DFT results

| Compound | Case | Functional | Remark | Result |
|---|---|---|---|---|
| gas-phase reaction between SiHCl<sub>3</sub> and SiH<sub>3</sub> yielding SiHCl<sub>2</sub> and SiH<sub>3</sub>Cl by abstraction | - | transition-state theory with Eckart tunneling on PW6B95-D3(BJ)//ωB97X-D3(BJ) | - | log10 of the high-pressure-limit rate constant (cm³ molecule⁻¹ s⁻¹) at 100 °C -22.4; log10 of the high-pressure-limit rate constant (cm³ molecule⁻¹ s⁻¹) at 200 °C -20.4; log10 of the high-pressure-limit rate constant (cm³ molecule⁻¹ s⁻¹) at 300 °C -19.1; log10 of the high-pressure-limit rate constant (cm³ molecule⁻¹ s⁻¹) at 400 °C -18.2 |
| zinc-blende GaAs | substitutional copper on the gallium site, charge -2, no free-carrier scattering, 1e20 defects/cm³ | r²SCAN + T-matrix and Boltzmann transport | this method missed its lab check on dopants that give free carriers; the defect's scattering is probably a little low; the change in the bonds probably reaches beyond the atoms calculated | average inverse relaxation time for phonon-defect scattering at 0.5 THz (force-constant change ΔK only) 0.0090 ns⁻¹; average inverse relaxation time for phonon-defect scattering at 1 THz (force-constant change ΔK only) 0.18 ns⁻¹; average inverse relaxation time for phonon-defect scattering at 1.5 THz (force-constant change ΔK only) 1.7 ns⁻¹; average inverse relaxation time for phonon-defect scattering at 2 THz (force-constant change ΔK only) 10 ns⁻¹; average inverse relaxation time for phonon-defect scattering at 3 THz (force-constant change ΔK only) 28 ns⁻¹; average inverse relaxation time for phonon-defect scattering at 4 THz (force-constant change ΔK only) 1.7 ns⁻¹ |
| gas-phase dissociation MeSO3H⁻ (in loosely held pieces) → CH3SO3 + H⁻ | parent molecule: methanesulfonic acid | ωB97M-V//ωB97X-D3(BJ) | not checked against measurements | fragmentation energy at 0 K 3.95 eV |
| a-InGaZnO<sub>4</sub> model prepared by cooling at 3 K/ps | Zn atom (bonded to 4 O; 3.52 Å from the defect) at interstitial H (charge -1; as H on metal; nearest metals Ga at 1.6 Å, In at 2.1 Å, Zn at 2.6 Å, Zn at 3.2 Å and Zn at 3.3 Å) | r2SCAN | not checked against measurements; a learned potential made the glass; usually not the lowest form at this charge; includes a lasting rearrangement of the glass; without the cell's charged background, about 0.2 eV higher per unit of positive charge; with the core hole its sign may differ | Zn 1s binding energy shift in the initial-state approximation, relative to the Zn mean in the pristine film 0.11 eV; initial-state ΔBE(Zn 1s) vs. the same atom without the defect 0.13 eV |
| one Mn atom on free-standing monolayer 1H-WS2 with two S vacancies, one in each face and as close as they can be | where it lands, in a periodic sheet of 79 atoms | r²SCAN+rVV10 | - | E<sub>HOMO</sub> − E<sub>vac</sub> (atom side) -5.34 eV; lowest unoccupied eigenvalue aligned to the electrostatic vacuum potential on the atom's side -4.11 eV |
| a-Si<sub>3</sub>N<sub>4</sub> with 4.3 NH<sub>2</sub>/nm² and 4.3 NH/nm² | tris(dimethylamino)silane adsorbed, 1.16 nm² cell | transition-state theory on HSE06-D3(BJ)//r²SCAN+rVV10 | not checked against measurements; one patch of a glass that a learned potential made; the reference surface relaxed to a lower form; the slab has a lower form | Arrhenius activation energy for molecular desorption (250 °C) 0.81 eV; common logarithm of k<sub>des</sub> in s⁻¹ for the molecularly adsorbed species leaving intact at 150 °C 8.6; common logarithm of k<sub>des</sub> in s⁻¹ for the molecularly adsorbed species leaving intact at 250 °C 10.4; common logarithm of k<sub>des</sub> in s⁻¹ for the molecularly adsorbed species leaving intact at 350 °C 11.6; common logarithm of k<sub>des</sub> in s⁻¹ for the molecularly adsorbed species leaving intact at 450 °C 12.5 |
| rocksalt-structured AlN with substitutional Er at a cation fraction of 16.7% | stress-free, one quasi-random Al40Er8N48 cell | r²SCAN+rVV10 | - | volume per cation site 18.76 Å^3 |
| clean Ru(0001) | tetrakis(dimethylamido)hafnium adsorbed on a full inhibitor layer of methoxytrimethylsilane (bound by SiMe3(OMe) → SiC4H11O* + ½ H2; 2.5 per nm²), 1.57 nm² cell | transition-state theory on r²SCAN+rVV10 | not checked against measurements; with estimated vibrations | common logarithm of k<sub>des</sub> in s⁻¹ for the molecularly adsorbed species leaving intact at 150 °C 11.6 |